Computed values

| Compound | Symmetry | Case | Theory | Remark | Result |
|---|---|---|---|---|---|
| rhombohedral Sr₃MgN | R3̄m, rhombohedral | - | r2SCAN | - | density of states within about 0.4 eV of the Fermi level 0.742 states/eV per atom |
| CaP4 | P21/c | (010) surface, 10.3 Å film | HSE06 | - | electron affinity 3.42 eV |
| tetragonal Ti₃Mo₂Ni | P4/mmm, tetragonal | Ta atom occupying a Mo lattice site, 1 in 8 | r2SCAN | - | density of states within about 0.4 eV of the Fermi level 1.043 states/eV per atom |
| tetragonal Sr₂Mg₅In₃ | P4̄m2, tetragonal | neutral In on the Sr site, 30-atom cell | r2SCAN | - | density of states within about 0.4 eV of the Fermi level 0.434 states/eV per atom |
| tetragonal FeRh₄AuGa₂ | P4/mmm, tetragonal | - | PBEsol | - | lattice constant a 4.048 Å; lattice constant c 6.756 Å; density 12.06 g/cm³; mean distance to the nearest neighbour 2.597 Å; mean distance from Au to its 12 nearest neighbours 2.767 Å |
| orthorhombic Rh₃Zn₂Al | Cmmm, orthorhombic | - | PBEsol+DMFT | - | largest lasting moment of a d shell in the paramagnet 0.051 μB; largest instantaneous moment of a d shell 1.091 μB; mass enhancement of the quasiparticles 1.120 |
| cubic Y₃AlN | Pm3̄m, cubic | - | LDA | - | density of states within about 0.4 eV of the Fermi level 0.371 states/eV per atom |
| ilmenite cadmium metastannate | - | Si atom occupying an O lattice site, 1 in 24 | OFR2 | doubtful: it includes the strain energy of another functional's geometry | substitution energy 5.39 eV |